Compound & Symmetry & System & Method & Remark & Result & experiment \\
\hline
PtSSe & P21/m & 2D sheet, 1 layer & MACE-MPA-0 (machine-learned potential) & doubtful: it includes the strain energy of another functional's geometry & energy of formation -0.33 eV per atom & - \\
SrCaPCl & P4/mmm & (110) surface, 6.1 Å film & HSE & - & electron affinity 1.99 eV & - \\
AlIn2GaAs2Sb2 & Pmm2 & neutral Al_In, 32-atom cell, from the pure elements & GGA-PBEsol & - & defect formation energy -0.25 eV & - \\
zinc-blende GaAs & F-43m & (110) facet, 6.1 Å film & GGA-PBEsol & - & ionization potential 5.02 eV & ionisation energy 5.5 eV (zinc blende, single crystal, (110) face, cleaved in UHV) \\